* Pt3Sn-coated platinum (111) at 110 °C under a strain of −2%: RPBE harmonic vibrations metal–adsorbate stretching frequency of CO adsorbed atop 488 cm-1
* Pt/Co/Ru(0001), 150 °C: RPBE harmonic vibrations metal–adsorbate stretching frequency of CO adsorbed atop 410 cm-1
* Pt3Ag/Re(0001) at −0.5% strain, 180 °C: RPBE harmonic vibrations metal–adsorbate stretching frequency of CO adsorbed atop 437 cm-1, atop CO C-O stretch 2037 cm-1
* Au3Pd/Pd/Pt(111) at −1% strain, 150 °C: RPBE harmonic vibrations metal–adsorbate stretching frequency of CO adsorbed atop 396 cm-1, atop CO C-O stretch 2060 cm-1